Calculated properties

NaLiTaNbS6 in R3, #146
functional: GGA-PBE
hole eff. mass (directional harmonic avg.): 1.075 mₑ
maximum phonon frequency at Γ (simulation cell): 447.4 cm^-1